Calculated properties

With transition-state theory on optB88-vdW//r²SCAN+rVV10 (no better than guessing on published processes), we obtain for the initial uptake of bis(ethylcyclopentadienyl)ruthenium after the inhibitor bis(dimethylamino)dimethylsilane (100 Pa; a full layer wherever it stays) on clean ruthenium (0001) versus OH-terminated amorphous Ta2O5 (4.7 OH/nm²) (precursor partial pressure 10 Pa) (remark: r2SCAN+rVV10 missed its lab check on sticking probabilities; first steps on ideal surfaces, not a film's selectivity; one patch of a glass that a learned potential made; the slab has a lower form; this approach missed its lab check on selectivity; uptake on Ru(0001) is rough) a log10 of the uptake rate ratio of Ru(0001) to Ta2O5 at 150 °C of 62.4 and a log10 of the uptake rate ratio of Ru(0001) to Ta2O5 at 250 °C of 50.6.